Computed values

LiInAuSn [F4̄3m] / r2SCAN / DOS within ~0.2 eV of E_F: 0.426 states/eV per atom / avg. Fermi velocity v_F: 9.245 10⁵ m/s
TiSnS4 [Imma], at 3 GPa / PBE / V/N: 21.2 Å^3/atom
WO3 [Pm-3m] / vdW-DF-C09 (remark: without LO-TO splitting) / top zone-centre optical mode: 591 cm⁻¹
LaLuTa₂O₈ [C2], under biaxial strain of -3.6% in the (100) plane / LDA / effective mass of electrons: 1.25 mₑ